Simulation summary

Sr2GeO4 (space group P21/m) | hybrid DFT (HSE06) | calculated lowest direct bandgap 5.349 eV | E − E(P21/c) 62.92 meV atom⁻¹
MgZnGeS4 (space group I-4), +1.2% uniaxial strain along [110] | DD-r2SCANH | calculated lowest direct bandgap 4.135 eV